First-principles data

r²SCAN+U+rVV10 gives Sr4V4O11 (Pm, no. 6) a crystallographic density D_x of 5.18 g/cm3 and an energy above the lowest-energy combination of other phases of 27 meV atom⁻¹. DFT (r2SCAN) predicts that ThB2C2 (P4/mbm, no. 127) has a crystallographic density D_x of 8.28 g/cm3, an energy above the lowest-energy combination of other phases of 21 meV atom⁻¹, a cohesive energy of 7.16 eV per atom and a D(E_F) of 0.21 per eV per atom. r²SCAN+U gives AcVO4 (I4_1/amd, no. 141) a crystallographic density D_x of 5.79 g/cm3 and an energy above the lowest-energy combination of other phases of -241 meV atom⁻¹. DFT (r2SCAN) gives Ba4Sr3Mg (P4/mmm, no. 123) a crystallographic density D_x of 3.03 g/cm3, an energy above the lowest-energy combination of other phases of 16 meV atom⁻¹, a cohesive energy of 1.92 eV per atom and a D(E_F) of 0.79 per eV per atom.